DFT results

FeAs4 in C2/m / r²SCAN + SOC (remark: The undoped crystal's own electrons and holes change the coefficient by 10 μV/K or more up to 10¹⁸ per cm³ at 300 K, up to 10¹⁹ at 600 K and up to 10²⁰ at 900 K, and the second set's often at heavier doping and lower temperature too. Those values hang on the gap, and on giving electrons and holes the same relaxation time. r2SCAN usually makes a gap too narrow. HSE06 gives these bands a gap of 0.66 eV) / ratio of electrical conductivity to relaxation time at 300 K without doping: 0.030 ×10¹⁸ per Ω m s / ratio of electrical conductivity to relaxation time at 600 K without doping: 0.66 ×10¹⁸ per Ω m s / ratio of electrical conductivity to relaxation time at 900 K without doping: 2.7 ×10¹⁸ per Ω m s